ordered Cr2Sn0.5Ge0.5N (P-6m2)
functional: DFT (r2SCAN)
absorption cross section per unit volume of a small sphere in water from 400 to 700 nm: 12 μm²/μm³
absorption cross section per unit volume of a small sphere in water from 700 to 1350 nm: 4.3 μm²/μm³

VCoRhZn (F-43m)
functional: DFT (r2SCAN)
absorption cross section per unit volume of a small sphere in water from 400 to 700 nm: 8.3 μm²/μm³
absorption cross section per unit volume of a small sphere in water from 700 to 1350 nm: 2.8 μm²/μm³

Ca3Ni4Ga2 (C2/m)
functional: DFT (r2SCAN)
absorption cross section per unit volume of a small sphere in water from 400 to 700 nm: 22 μm²/μm³
absorption cross section per unit volume of a small sphere in water from 700 to 1350 nm: 5.9 μm²/μm³

ordered Ba0.75Ca0.25Pd2 (R3m)
functional: DFT (r2SCAN)
absorption cross section per unit volume of a small sphere in water from 400 to 700 nm: 16 μm²/μm³
absorption cross section per unit volume of a small sphere in water from 700 to 1350 nm: 3.9 μm²/μm³

Ir2ScSi2 (P4/nmm)
functional: DFT (r2SCAN)
absorption cross section per unit volume of a small sphere in water from 400 to 700 nm: 15 μm²/μm³
absorption cross section per unit volume of a small sphere in water from 700 to 1350 nm: 6.5 μm²/μm³

B2 ZnHo
functional: DFT (r2SCAN)
absorption cross section per unit volume of a small sphere in water from 400 to 700 nm: 15 μm²/μm³
absorption cross section per unit volume of a small sphere in water from 700 to 1350 nm: 6.5 μm²/μm³

La3NiRh6Pt2 (R-3m)
functional: DFT (r2SCAN)
absorption cross section per unit volume of a small sphere in water from 400 to 700 nm: 13 μm²/μm³
absorption cross section per unit volume of a small sphere in water from 700 to 1350 nm: 3.3 μm²/μm³

W6B4C (Pbam)
functional: DFT (r2SCAN)
absorption cross section per unit volume of a small sphere in water from 400 to 700 nm: 10 μm²/μm³
absorption cross section per unit volume of a small sphere in water from 700 to 1350 nm: 3.0 μm²/μm³

Ru3ZnAl4 (P4/mmm)
functional: DFT (r2SCAN)
absorption cross section per unit volume of a small sphere in water from 400 to 700 nm: 20 μm²/μm³
absorption cross section per unit volume of a small sphere in water from 700 to 1350 nm: 7.1 μm²/μm³

Sc2FePtC (P4/mmm)
functional: DFT (r2SCAN)
absorption cross section per unit volume of a small sphere in water from 400 to 700 nm: 17 μm²/μm³
absorption cross section per unit volume of a small sphere in water from 700 to 1350 nm: 7.7 μm²/μm³

PtPdRhSc (Pmmm)
functional: DFT (r2SCAN)
absorption cross section per unit volume of a small sphere in water from 400 to 700 nm: 11 μm²/μm³
absorption cross section per unit volume of a small sphere in water from 700 to 1350 nm: 5.1 μm²/μm³

Ga2TiSc (P4/mmm)
functional: DFT (r2SCAN)
absorption cross section per unit volume of a small sphere in water from 400 to 700 nm: 14 μm²/μm³
absorption cross section per unit volume of a small sphere in water from 700 to 1350 nm: 5.4 μm²/μm³

AlRuZrSc (P4mm)
functional: DFT (r2SCAN)
absorption cross section per unit volume of a small sphere in water from 400 to 700 nm: 10 μm²/μm³
absorption cross section per unit volume of a small sphere in water from 700 to 1350 nm: 3.1 μm²/μm³

Sn2Zn2Mg2Sr (R-3m)
functional: DFT (r2SCAN)
absorption cross section per unit volume of a small sphere in water from 400 to 700 nm: 8.4 μm²/μm³
absorption cross section per unit volume of a small sphere in water from 700 to 1350 nm: 3.0 μm²/μm³

Rh2GeBi (Pmc2_1)
functional: DFT (r2SCAN)
absorption cross section per unit volume of a small sphere in water from 400 to 700 nm: 13 μm²/μm³
absorption cross section per unit volume of a small sphere in water from 700 to 1350 nm: 3.5 μm²/μm³

YSc6S8 (Fm-3m)
functional: DFT (r2SCAN)
absorption cross section per unit volume of a small sphere in water from 400 to 700 nm: 22 μm²/μm³
absorption cross section per unit volume of a small sphere in water from 700 to 1350 nm: 23 μm²/μm³

MgSi (P2_1/m)
functional: DFT (r2SCAN)
absorption cross section per unit volume of a small sphere in water from 400 to 700 nm: 8.2 μm²/μm³
absorption cross section per unit volume of a small sphere in water from 700 to 1350 nm: 3.4 μm²/μm³

In4Li5 (P-3m1)
functional: DFT (r2SCAN)
absorption cross section per unit volume of a small sphere in water from 400 to 700 nm: 8.8 μm²/μm³
absorption cross section per unit volume of a small sphere in water from 700 to 1350 nm: 5.8 μm²/μm³

Pd4Pt2Bi (C2/m)
functional: DFT (r2SCAN)
absorption cross section per unit volume of a small sphere in water from 400 to 700 nm: 16 μm²/μm³
absorption cross section per unit volume of a small sphere in water from 700 to 1350 nm: 3.5 μm²/μm³

Zn9Pd2La (I4_1/amd)
functional: DFT (r2SCAN)
absorption cross section per unit volume of a small sphere in water from 400 to 700 nm: 18 μm²/μm³
absorption cross section per unit volume of a small sphere in water from 700 to 1350 nm: 3.8 μm²/μm³

RhS2Br12 (R-3m)
functional: r2SCAN+rVV10
absorption cross section per unit volume of a small sphere in water from 400 to 700 nm: 11 μm²/μm³
absorption cross section per unit volume of a small sphere in water from 700 to 1350 nm: 2.0 μm²/μm³

Ni4Mg5Sc9 (P4/mmm)
functional: DFT (r2SCAN)
absorption cross section per unit volume of a small sphere in water from 400 to 700 nm: 20 μm²/μm³
absorption cross section per unit volume of a small sphere in water from 700 to 1350 nm: 6.7 μm²/μm³

Al2ZnY (Cmcm)
functional: DFT (r2SCAN)
absorption cross section per unit volume of a small sphere in water from 400 to 700 nm: 11 μm²/μm³
absorption cross section per unit volume of a small sphere in water from 700 to 1350 nm: 4.0 μm²/μm³

CuRhGe (P4/nmm)
functional: DFT (r2SCAN)
absorption cross section per unit volume of a small sphere in water from 400 to 700 nm: 14 μm²/μm³
absorption cross section per unit volume of a small sphere in water from 700 to 1350 nm: 3.9 μm²/μm³

Ti3PtN (Pm-3m)
functional: DFT (r2SCAN)
absorption cross section per unit volume of a small sphere in water from 400 to 700 nm: 14 μm²/μm³
absorption cross section per unit volume of a small sphere in water from 700 to 1350 nm: 4.7 μm²/μm³

In3Co2La3 (C2/m)
functional: DFT (r2SCAN)
absorption cross section per unit volume of a small sphere in water from 400 to 700 nm: 15 μm²/μm³
absorption cross section per unit volume of a small sphere in water from 700 to 1350 nm: 5.5 μm²/μm³

Pd3MgY2 (P-3m1)
functional: DFT (r2SCAN)
absorption cross section per unit volume of a small sphere in water from 400 to 700 nm: 37 μm²/μm³
absorption cross section per unit volume of a small sphere in water from 700 to 1350 nm: 3.5 μm²/μm³

SnNi2Ca (Pmma)
functional: DFT (r2SCAN)
absorption cross section per unit volume of a small sphere in water from 400 to 700 nm: 23 μm²/μm³
absorption cross section per unit volume of a small sphere in water from 700 to 1350 nm: 5.7 μm²/μm³

GaZnSr (C2/m)
functional: DFT (r2SCAN)
absorption cross section per unit volume of a small sphere in water from 400 to 700 nm: 17 μm²/μm³
absorption cross section per unit volume of a small sphere in water from 700 to 1350 nm: 5.0 μm²/μm³

Au2InSn3 (Ibam)
functional: DFT (r2SCAN)
absorption cross section per unit volume of a small sphere in water from 400 to 700 nm: 13 μm²/μm³
absorption cross section per unit volume of a small sphere in water from 700 to 1350 nm: 2.4 μm²/μm³

Zn2CuGeSe4 (I-42m)
functional: DFT (r2SCAN)
absorption cross section per unit volume of a small sphere in water from 400 to 700 nm: 7.0 μm²/μm³
absorption cross section per unit volume of a small sphere in water from 700 to 1350 nm: 4.7 μm²/μm³

NiLa2Ge3 (Fmmm)
functional: DFT (r2SCAN)
absorption cross section per unit volume of a small sphere in water from 400 to 700 nm: 14 μm²/μm³
absorption cross section per unit volume of a small sphere in water from 700 to 1350 nm: 4.7 μm²/μm³